First-principles data

monoclinic gallia, P on the O site, ground-state configuration in each charge state / DD-r2SCAN (remark: its two charges lie on unlike sites or axes; not checked against measurements) / (+1/−1) charge transition level above the VBM 3.86 eV / pressure coefficient of the energy separation from the VBM up to the (+1/-1) level -2 meV/GPa / rate of change with pressure of EC − ET for the (+1/-1) level 47 meV/GPa
Y-doped wurtzite Al0.67Sc0.33N with Y on 8.33% of cation sites, zero pressure, single Al28Sc16Y4N48 SQS realization, uniform (no nucleation or domain walls) switching through the layered hexagonal structure / r2SCAN+rVV10 / transition-state cell volume normalized per cation site 23.07 Å3 / ratio of lattice constants c/a at the transition state 1.262 / calculated VBM–CBM gap (at the transition state) 1.61 eV